Crystal, Space group, Functional, Lowest zone-center optical phonon frequency (negative if imaginary) [cm-1]
C20H16Cl4Cu4As4, #2, HSE06+D3(BJ), 26.30
CO2, P42/mnm, LDA, 143.0
V2Ru, #139, PET-OMat-S (machine-learned potential), 183.3
Ag2CuAl2, #107, PBEsol, 112.2
Ga3B3P2Sb4, #8, PET-OMAD-S (machine-learned potential), 65.50
InAl5P6, #21, GFN1-xTB (tight binding), 77.85
Ga2TeS, #123, MACE-MPA-0 (machine-learned potential), -145.5
Sb9Se4S2, P-1, PET-OMAD-S (machine-learned potential), 49.57
SrCuO2, Cmmm, r2SCAN, 101.7
TiGe2O6, #162, MACE-MPA-0 (machine-learned potential), 144.4
Sm3InO, Pm-3m, MACE-MPA-0 (machine-learned potential), 84.10
EuPt, #194, r2SCAN, 81.15